1. gas-phase reaction Hf(NMe2)2(OiPr)2 → Hf(NMe2)(OiPr)2 + NMe2: ωB97M-V//PBE0-D3(BJ) (remark: not checked against measurements) bond dissociation enthalpy, ΔH_298 380.9 kJ/mol, reaction Gibbs free energy at 298 K and 1 bar 326 kJ/mol, reaction Gibbs free energy at 500 K and 1 bar 287 kJ/mol, reaction Gibbs free energy at 700 K and 1 bar 250 kJ/mol
2. the gas-phase dissociation SnF3Cl → SnF3 + Cl: PBE0-D3(BJ)//ωB97X-D3(BJ) (remark: not checked against measurements) bond dissociation energy D_0 3.49 eV
3. interstitial H near the SiO$_{2}$/Si$_{0.75}$Ge$_{0.25}$(110) interface, with the Si$_{0.75}$Ge$_{0.25}$ strained to Si, in Si$_{0.75}$Ge$_{0.25}$, 0.1 Å from interface 2, bonds to 2 Si in charge state +1, to 1 Si in charge state -1: r²SCAN (remark: one site in one model; a metastable level in HSE06; its depth differs with its charge; the same calculation in HSE06 missed its lab check) +1/0 CTL relative to the Si$_{0.75}$Ge$_{0.25}$ VBM 0.37 eV
4. bare tungsten(110), butanethiol adsorbed, 1.13 nm² slab cell, gas phase at 10 Pa: transition-state theory on r²SCAN+rVV10 log10 θ$_{eq}$ of the intact molecule at 250 °C, neglecting reactions 0.0
5. Si$_{3}$N$_{4}$(0001) (β phase, NH$_{2}$: 6.0 nm⁻², NH: 6.0 nm⁻²), C atom (in C13H17HfO; bonded to 3 H and O) of the adsorbed product of the step N-H* + Hf(MeCp)2Me(OMe) → N-Hf(MeCp)2(OMe)* + CH4, adsorbate coverage of 0.67 per nm²: HSE06 ΔSCF on r²SCAN+rVV10 geometries (remark: not checked against measurements; the product may have lower forms) core-level C 1s binding-energy shift (relative to C bonded to 3 H and O in gaseous Hf(MeCp)2Me(OMe)) -0.87 eV
6. free pair of neutral titanium and rubidium atoms, lowest state found, referenced to the free atoms: scalar-relativistic Hartree-Fock (remark: not checked against measurements) pair potential V(r) at r = 0.6 Å 819.4 eV, pair potential V(r) at r = 0.7 Å 509.4 eV, pair potential V(r) at r = 0.8 Å 325.2 eV, pair potential V(r) at r = 0.9 Å 210.0 eV, pair potential V(r) at r = 1 Å 138.7 eV, pair potential V(r) at r = 1.1 Å 93.73 eV
7. first saddle point along the Si–O bond-breaking path for Si(OH)$_{2}$F-OSi(OH)$_{3}$ (SiO$_{2}$ cluster model) + HF + H$_{3}$O⁺ in water, 3 further explicit waters, etchant at 1 mol/L, its parts already together, associative path; at this point: Si-F forms and H transfer: ωB97M-V/SMD//B3LYP-D4 Si–O(leaving group) Wiberg bond index 0.69, net atomic charge of the silicon centre from intrinsic atomic orbitals 1.98 e, leaving O atom charge (IAO) -1.02 e, Si-F Wiberg bond order (forming bond) 0.20
8. bare NiAl(110), reacted Ni(CO)4 (split into C3NiO3 (on Al and Ni) and CO (on Ni)), coverage 1.08 per nm²: r²SCAN on r²SCAN+rVV10 geometries (remark: other products may be lower) work function Φ of the adsorbate/substrate system 5.28 eV
9. bare CoSi2(111), ending in a Si-Co-Si trilayer, surface Co atom (bonded to 7 Si, and to Al of the adsorbate; 0.6 Å below the adsorbate-free surface's top heavy atom; one of 3 alike) beside reacted AlMe3 (split into CH3Al (on Co and Si) and 2 × CH3 (on Si)), coverage 0.91 per nm²: RPBE ΔSCF on r²SCAN+rVV10 geometries (remark: its lab check passed, but had no case like this; its calibration, in a metal, may not carry over; other products may be lower) Fermi-referenced Co 2p3/2 XPS binding energy calibrated to a single measured peak 778.28 eV
10. amorphous In-Ga-Zn oxide (In:Ga:Zn = 4:2:3), O atom (bonded to 2 In and 2 Zn; 3.85 Å from the defect) at an O vacancy (charge 0; the missing O was bonded to 2 In and 2 Ga; nearest metals Ga at 1.5 Å, Ga at 1.9 Å, In at 2.4 Å, In at 2.5 Å and Zn at 3.5 Å): r²SCAN (remark: not checked against measurements; a learned potential made the glass; it may ionize in a larger cell; with the core hole its sign may differ) initial-state O 1s core-level binding energy shift relative to the O average in the defect-free film -0.05 eV, O 1s binding energy shift in the initial-state approximation, relative to the same atom without the defect -0.08 eV
11. gaseous SiF(NH3)⁻, triplet, in loosely held pieces, anion of: amminefluorosilicon: r²SCAN-D4//ωB97X-D3(BJ) (remark: the singlet is spin-contaminated, so the true gap is probably about twice this) singlet–triplet electronic energy gap (E$_{S}$ − E$_{T}$) 0.18 eV
12. zinc-blende GaP, zinc–hydrogen defect pair (Zn$_{\mathrm{Ga}}$–H$_{\mathrm{i}}$), charge 0, C3v symmetry, local vibrational mode: the 3rd highest of 4, 2-fold degenerate, in a phonon gap: r²SCAN (remark: its lab check passed, but had no case like this; less sure, as it changed much in a smaller cell) harmonic vibrational frequency 320 cm-1
13. the gas-phase dissociative ionization e⁻ + GaCl2(StBu) → GaCl2 + StBu⁺ (rearranged) + 2 e⁻: ωB97M-V//ωB97X-D3(BJ) (remark: not checked against measurements) thermochemical threshold E$_{th}$(0 K) 9.63 eV
14. dehydrated amorphous SiO$_{2}$ with strained, exposed Si sites and 1.4 free OH/nm², adsorbed atomic O, adsorbate coverage of 0.69 per nm²: r²SCAN on r²SCAN+rVV10 geometries (remark: one small patch, and a learned potential made the glass; the surface is metastable, as it has a lower form; a bond of the surface opens) adsorbate-induced vacuum level shift relative to the adsorbate-free surface -0.13 eV
15. third intermediate in the aqueous cleavage of the Si-N bond of SiF3-N(SiH3)2 (a cluster model of silicon nitride) by F⁻, 3 further explicit waters, etchant at 1 mol/L, associative path; at this point: adduct: ωB97M-V/SMD//B3LYP-D4 Si–N(leaving group) Wiberg bond index 0.37, net atomic charge of the silicon centre from intrinsic atomic orbitals 1.95 e, leaving N atom charge (IAO) -1.11 e, bond order (Wiberg) of the new Si–O linkage 0.58
16. Hdmap adsorbed on Cu(111), Hdmap: 1-dimethylamino-2-propanol: r²SCAN+rVV10//rev-vdW-DF2 (remark: the same calculation in rev-vdW-DF2 missed its lab check on binding energies) harmonic Gibbs free energy of adsorption at 10 Pa and 200 °C 0.25 eV, harmonic Gibbs free energy of adsorption at 10 Pa and 300 °C 0.51 eV, harmonic Gibbs free energy of adsorption at 10 Pa and 400 °C 0.77 eV
17. AlMe2Cl adsorbed on hydroxylated monoclinic HfO2(-111), with 2.3 terminal OH, 2.3 bridging OH and 2.3 H2O per nm², undissociated, 0.76 molecules/nm²: HSE06-D3//r²SCAN+rVV10 (remark: not checked against measurements; a bond of the surface opens) adsorption energy referenced to half a gas-phase [AlMe2Cl]2 molecule -1.62 eV
18. sinoite (Si$_{2}$ON$_{2}$), arsenic substitutional on silicon (As$_{\mathrm{Si}}$): r²SCAN with HSE06 band edges (remark: a charge may not be stable; an unsure finite-size correction; the carriers may be the host's own; the host's gap may be too narrow; this method missed its lab check) (-3/-4) transition level above the valence band 6.51 eV, (-3/-4) transition level below the conduction band 0.10 eV
19. the reaction Ir(acac)(CO)2* + H* → Ir(CO)2* + Hacac* on Al/Ir-terminated IrAl(110), Hacac: acetylacetone (enol), acac: acetylacetonate: rev-vdW-DF2 (remark: this method puts whole depositions too far uphill) reaction energy E$_{rxn}$, non-interacting separate adsorbates 0.03 eV
20. amorphous multicomponent oxide with In, Ga and Zn cations in a mole ratio of 3:1:1, In atom (bonded to 6 O and 1 H; to 7 O without the defect; 2.17 Å from the defect) at interstitial H (charge -1; as H on metal; nearest metals In at 1.8 Å, In at 2.2 Å, Ga at 2.6 Å, In at 2.8 Å and In at 3.4 Å): r²SCAN (remark: such values missed their lab check, which had only other elements; a learned potential made the glass; usually not the lowest form at this charge; includes a lasting rearrangement of the glass) ¹¹⁵In quadrupole coupling C_Q (eQV_zz/h) -317 MHz, quadrupolar asymmetry parameter η$_{Q}$ 0.45
21. reduced-density amorphous InGaZnO$_{4}$ (ρ = 5.24 g cm⁻³), O atom (bonded to 1 Ga and 2 Zn at 1.86 to 1.96 Å), quenched structure 3, no defects: LAK on r²SCAN geometries (remark: such values missed their lab check; a learned potential made the glass) C_Q(¹⁷O) 4.15 MHz
22. Ti$_{5}$Si$_{3}$ (P6$_{3}$/mcm), vacancy-mediated migration of gold, occupying the Ti lattice site, associated with a missing Ti atom: r²SCAN (remark: not checked against measurements) solute–vacancy binding energy (positive = attractive) 0.26 eV
23. wurtzite GaN, lithium–hydrogen defect pair (Li$_{\mathrm{Ga}}$–H$_{\mathrm{i}}$), net magnetization 2 μB (q = +1), 1 μB (q = 0): HSE (remark: such energies were too low in their lab check) vertical transition energy for radiative electron capture, initial charge state +1 2.49 eV, vertical absorption energy for exciting a valence band electron to the defect at charge +1 0.72 eV
24. gaseous CaCl2, name: calcium dichloride: ωB97X-D3(BJ) zero-point energy E$_{ZP}$ 0.049 eV
25. gas-phase dissociation H2 → H + H, parent molecule: hydrogen: B2GP-PLYP-D3(BJ)//ωB97X-D3(BJ) (remark: not checked against measurements) bond dissociation energy D_0 4.34 eV
26. InMe2(OiPr) adsorbed on hydroxylated α-Al2O3(0001), with 15.3 bridging OH per nm², undissociated, 0.73 molecules/nm²: r²SCAN+rVV10 surface preparation energy (distortion to the adsorption geometry) 0.40 eV, adsorbate deformation energy 0.64 eV, interaction term of the adsorption energy, with adsorbate and surface in their deformed geometries -3.07 eV, nonlocal dispersion component of E$_{ads}$ -0.57 eV
27. Al$_{4}$Ca (I4/mmm), random vacancies on the Al sublattice, defect-to-lattice-site ratio 6.0:100, corresponding to 8% of the aluminum positions: GGA-PBEsol (remark: the lattice partly rebuilt itself on relaxing; a cell changed shape, which a film might not allow) density ρ 2.38 g/cm^3, ΔV/V$_{0}$ vs. the defect-free crystal with equal site count (uncertainty ≥ 0.5 percentage points) -5.9 %
28. H$_{2}$ adsorbed on H-precovered Ru(0001) with 13.8 H atoms per nm², surface cell area 1.02 nm²: r²SCAN+rVV10//rev-vdW-DF2 (remark: the same calculation in rev-vdW-DF2 missed its lab check on clean surfaces; it may split as it lands) adsorption energy penalty vs. the clean surface (positive = weaker binding) 0.30 eV
29. Mo(N(CH3)2)3 adsorbed on Si-terminated Mo3Si(110): RPBE//rev-vdW-DF2 (remark: the same calculation in rev-vdW-DF2 missed its lab check) formation energy taking Mo(s), CH$_{4}$(g), NH$_{3}$(g) and H$_{2}$(g) as the reference states 7.15 eV
30. polar orthorhombic (Pca21) ZrO$_{2}$ with Mg on 3.12% of the cation sites and compensating vacancies on 1.56% of the O sites, (111)-oriented film at +2% epitaxial strain, biaxial, one Zr$_{31}$MgO$_{63}$ special quasirandom structure, uniform switching through the Pbcm phase, oxygen ions passing through the cation planes: DFT-LDA (remark: not checked against measurements) polarization reversal barrier 142.6 meV per formula unit, relative energy of the reversed state (initial state = 0, dopants not redistributed) -0.8 meV per formula unit, P$_{s}$ = ΔP/2 along the c axis 69.2 μC cm⁻²
31. the gas-phase dissociative electron attachment e⁻ + Te(iPr)F → Te(iPr)⁻ + F: CCSD(T)//ωB97X-D3(BJ) (remark: not checked against measurements) thermochemical threshold E$_{th}$(0 K) 1.83 eV
32. gas-phase dissociative ionization e⁻ + IrMeCl3 → IrCl3 + CH3⁺ + 2 e⁻: ωB97M-V//ωB97X-D3(BJ) (remark: not checked against measurements) thermochemical threshold E$_{th}$(0 K) 11.97 eV